| compound | system | theory | remark | quadrupole coupling C_Q of ¹⁷O [MHz] |
|---|---|---|---|---|
| a-InGaZnO4 (cooling rate 270 K/ps) | O atom (bonded to 1 In and 2 Ga; 2.45 Å from the defect) at interstitial H (charge -1; as H on metal; nearest metals Ga at 1.7 Å, In at 2.0 Å, In at 2.7 Å, Ga at 3.1 Å and Ga at 3.1 Å) | HSE06 on r2SCAN geometries | such values missed their lab check; a learned potential made the glass; usually not the lowest form at this charge | 4.44 |